Simulation summary

DD-PBE0 on HSE06 geometries run on α-gallium(III) nitride, defect pair of an As substitutional on N and a Sc substitutional on Ga, charge +2, spin 1, about Cs symmetry, nucleus: Sc with 4 N at 2.04 to 2.26 Å, 1 As at 2.52 Å and 3 Ga at 2.73 Å, part of the defect, 2.52 Å from the atom with the most spin (remark: not checked against measurements) finished: nuclear quadrupole coupling constant of ⁴⁵Sc = -17.4 MHz
DD-PBE0 on HSE06 geometries run on 4H-carborundum, defect pair of a Mg substitutional on Si and a Sc substitutional on Si, 4H polytype, charge 0, spin 3/2, on the hexagonal site of Si and the quasi-cubic site of Si, about Cs symmetry, nucleus: Sc with 4 C at 2.10 to 2.15 Å, part of the defect, 2.1 Å from the atom with the most spin (remark: not checked against measurements; the ground state is unsure) finished: nuclear quadrupole coupling constant of ⁴⁵Sc = 9.33 MHz